Computed values

Al1 Cu3 Ti4 (P4mm, #99), Hf-for-Ti substitution (site 2 of 4), 1-in-16 replacement by DFT (r2SCAN) → substitution energy 0.11 eV
Nb3Si2 (P4/mbm), Cd substituting for Si, 1 in 12 by DFT (r2SCAN) → substitution energy 2.57 eV
In2PBi (I-42d), Sn substituting for Bi, 1 in 8 by r2SCAN+D3(BJ)-ATM → substitution energy 0.70 eV
In5 N3 P2 (Cm, #8), Sn-for-In substitution (site 3 of 5), 1-in-15 replacement by hybrid DFT (HSE06) → substitution energy 0.37 eV